First-principles data

With r2SCAN+rVV10, we obtain for Fm-3m NdS(100) on P63/mmc WS2(0001) a minimum distance across the interface d_min of 2.95 angstrom and an interface dipole Δ of -1.90 eV.
With HSE06 + SOC, we obtain for the In0.1875Al0.1875Ga0.625As0.5Sb0.5/InAlAs (In content 50%) heterojunction, (001) orientation, at the in-plane lattice constant of InP a conduction band discontinuity ΔEc (positive if higher in In0.5Al0.5As) of -0.0886 eV, a valence band discontinuity ΔEv (positive if higher in In0.1875Al0.1875Ga0.625As0.5Sb0.5) of 0.656 eV, a calculated energy gap of In0.1875Al0.1875Ga0.625As0.5Sb0.5 of 0.862 eV and a calculated energy gap of In0.5Al0.5As of 1.43 eV.